First-principles data

BH3(ads) → BH2(ads) + H(ads) on Mo(321) at a N(CH3)2 precoverage of 3.6 nm⁻², surface cell area 1.11 nm² by rev-vdW-DF2 (remark: this method missed its lab check on clean surfaces' barriers; any barrier to entering the layer is left out) => transition-state energy relative to the gas-phase reactant -2.66 eV
polar orthorhombic HfO2 (space group 29) with cation-site Er at 6.25% and compensating O vacancies on 1.56% of the O sublattice, Hf30Er2O63 SQS (one configuration), (111) film strained biaxially by -2%, collective polarization reversal with role reversal of polar and spacer layers by r²SCAN+rVV10 (remark: this method missed its lab check; real films switch at far lower fields) => homogeneous-switching coercive field from the path's steepest slope, forward 12.2 MV/cm, backward intrinsic coercive field (maximum-slope estimate from the switching path) 11.0 MV/cm